Calculated properties

Task: estimate the DFT (r2SCAN) result for cubic SrNbO3.
Answer: bulk elastic modulus 190 GPa

Q: What does DFT-PBEsol give for a (10-10) slab of hafnium nitride (space group P63/mmc, #194) (8.1 Å thick layer)?
A: The mean nearest-neighbor separation is 2.196 angstrom, the distance between the top and bottom atomic planes of the slab is 6.776 angstrom and the smallest interatomic separation is 2.161 angstrom.

Task: estimate the DFT-PBEsol result for a neutral germanium monovacancy (V_Ge) (site 2 of 4) in ordered Sn0.375Si0.125Ge0.5 (space group P3m1, #156) (cell size N_atoms = 32).
Answer: average outward movement of the atoms coordinating the defect site -0.500 angstrom and maximum host-atom displacement 1.783 angstrom

Task: estimate the HSE06@PBE result for HfZrSi2O8 (space group I-4m2, #119).
Answer: theoretical energy gap 6.83 eV